Ga3AlAs4 [P3m1] | GLLB-SC | effective mass of electrons: 0.07 m0
tetragonal Au8O3S [P-42m, #111], under biaxial strain of +1.6% in the (001) plane | PW91 | effective mass of electrons: 0.61 m0
triclinic HFeO2 [P-1, #2] | PBEsol | effective mass of electrons: 4.73 m0
monoclinic NaFeO2 (sodium ferrite) [C2/m, #12] | PBEsol+U (remark: doubtful) | effective mass of electrons: 1.68 m0